{"formula": "4-layer GaSe with AbbA BccB CaaC AccA stacking", "case": "stacking written from the bottom layer up, anion sites capitalized", "xc": "rev-vdW-DF2 with spin-orbit coupling", "remark": "not checked against measurements", "proportion of the conduction-band-edge state localised in layer 1 from the bottom [%]": 23, "proportion of the conduction-band-edge state localised in layer 2 from the bottom [%]": 30, "proportion of the conduction-band-edge state localised in layer 3 from the bottom [%]": 28, "proportion of the conduction-band-edge state localised in layer 4 from the bottom [%]": 19}